Simulation summary

formula	space group	case	method	computed band gap [eV]	measured
Ge₃Si₅	P4̄3m	-	HSE06	1.1	-
ZrFeIrIn	F4̄3m	on the lattice of TiFeIrIn	LDA	0.0	-
VTi2SiC4	P3m1	-1% uniaxial strain along [11-20]	HSE12s	0.0	-
MgZnO₂	Cmmm	-	HSE06	3.8	Mg0.5Zn0.5O (alloy): band gap 4.5 eV (film, metastable solid solution)
Al₄NP₂Sb	P3m1	on the lattice of Ga4NP2Sb	LDA	0.0	-
ZrV₂N₃	P4/nmm	on the lattice of ZrTi2N3	r²SCAN	0.0	-
HfRhAs	F4̄3m	on the lattice of TiRhAs	DD-r2SCANH	1.8	-
BaCaH₂N₂	I4₁md	-	HSE06	2.5	-
Zr₂PdN	R3m	-	HSE06	0.0	-
Rb₂LiSbCl₆	Fm3̄m	on the lattice of Rb2LiAlCl6	HSE06	3.7	-
SrCa3O4	Pm-3m	+3% biaxial strain in the (001) plane	EV93	3.5	-
TaTiNb₄Si₄	P4/m	+1% biaxial strain in the (001) plane, other dimensions held	r²SCAN	0.0	-